## Sc3Y2N5 (I4/mmm), neutral N vacancy (next to 1 Sc and 5 Y), 50-atom cell
PBE results
mean radial displacement of the defect's first coordination shell (positive outward): 0.076 angstrom
maximum change in position of a host atom: 0.132 angstrom

## monoclinic Ga$_3$Al$_4$PAs$_6$ (Cm), neutral As$_{\mathrm{Al}}$ defect (site 1 of 4), 42-atom cell
PBEsol results
mean radial displacement of the defect's first coordination shell (positive outward): 0.124 angstrom
maximum change in position of a host atom: 0.132 angstrom

## monoclinic Li$_6$SbAsO$_8$ (P2), neutral V$_{\mathrm{Li}}$ defect (site 3 of 6), 32-atom cell
PBEsol results
mean radial displacement of the defect's first coordination shell (positive outward): 0.062 angstrom
maximum change in position of a host atom: 0.085 angstrom

## hexagonal AuCu (P-6m2), neutral V$_{\mathrm{Cu}}$ defect, 36-atom cell
PBE results
mean radial displacement of the defect's first coordination shell (positive outward): 0.017 angstrom
maximum change in position of a host atom: 0.082 angstrom

## MnGa2S4 (I-4), neutral Ga vacancy (site 1 of 2), 35-atom cell
PBEsol results
mean radial displacement of the defect's first coordination shell (positive outward): 0.042 angstrom
maximum change in position of a host atom: 0.089 angstrom

## tetragonal Re$_2$Al (I4/mmm), neutral Al$_{\mathrm{Re}}$ defect, 27-atom cell
PBEsol results
mean radial displacement of the defect's first coordination shell (positive outward): 0.014 angstrom
maximum change in position of a host atom: 0.112 angstrom

## tetragonal ReTcO$_6$ (P4/mmm), neutral V$_{\mathrm{O}}$ defect (next to 2 Re), 32-atom cell
PBEsol results
mean radial displacement of the defect's first coordination shell (positive outward): 0.035 angstrom
maximum change in position of a host atom: 0.155 angstrom

## Cs2SrV4O12 (P4/mmm), neutral Cs vacancy, 38-atom cell
PBE results
mean radial displacement of the defect's first coordination shell (positive outward): 0.045 angstrom
maximum change in position of a host atom: 0.116 angstrom